Calculated properties

transition-state theory on optB88-vdW//r²SCAN+rVV10 gives the reaction O-H* + Ru(EtCp)(dmpd) → O-Ru(EtCp)* + Hdmpd (Ru(EtCp)(dmpd) = (2,4-dimethylpentadienyl)(ethylcyclopentadienyl)ruthenium) at a full inhibitor layer of trimethoxy(propyl)silane (bound by Si(nPr)(OMe)3 + H* → SiC5H13O2* + CH4O; 2.8 per nm²) on amorphous SiO2 with 4.1 OH per nm² (1.45 nm² cell, gas at 10 Pa) (remark: not checked against measurements; from a constrained structure, not a true saddle; one patch of a glass that a learned potential made; the slab has a lower form; with estimated vibrations) an Arrhenius activation energy E_a with the adsorbed state as initial state, T = 250 °C of 3.93 eV, a log10[k(250 °C)/s⁻¹] for the adsorbed precursor state reacting of -24.5 and a decadic logarithm of the reaction probability per incident molecule at 250 °C of -36.1.